Within rev-vdW-DF2, an ordered monolayer of the carboxylic acid C13H26O2 (R-COOH → RCOO* + H*, R = dodecyl, H* on a surface anion) on pristine (10-10) face of AlN (2.59 molecules per nm², 2 per cell) is found to have a number of gauche bonds in the tails of 1 per cell, a mean number of bonds to the surface of 2 per molecule and a mean bond length from the molecule's O to the surface's Al of 1.88 Å. Within rev-vdW-DF2, an ordered monolayer of the phosphonic acid C18H39O3P (R-PO(OH)2 → RPO3H* + ½ H2, R = octadecyl) on unmodified nickel (111) (3.85 molecules per nm², 1 per cell) is found to have a number of gauche bonds in the tails of 0 per cell, a mean number of bonds to the surface of 2 per molecule and a mean bond length from the molecule's O to the surface's Ni of 1.96 Å. An ordered monolayer of the carboxylic acid C9H18O2 (R-COOH → RCOO* + ½ H2, R = octyl) on unmodified copper (110) (5.58 molecules per nm², 1 per cell) was studied in rev-vdW-DF2, where its number of gauche bonds in the tails equals 0 per cell, its mean number of bonds to the surface equals 2 per molecule and its mean bond length from the molecule's O to the surface's Cu equals 1.94 Å. Within rev-vdW-DF2, an ordered monolayer of the alkyne C12H5F17 (R-C≡CH → RCC* + ½ H2, R = 1H,1H,2H,2H-perfluorodecyl) on bare Ta(110) (3.72 molecules per nm², 2 per cell) is found to have a number of gauche bonds in the tails of 1 per cell, a mean number of bonds to the surface of 6 per molecule and a mean bond length from the molecule's C to the surface's Ta of 2.23 Å.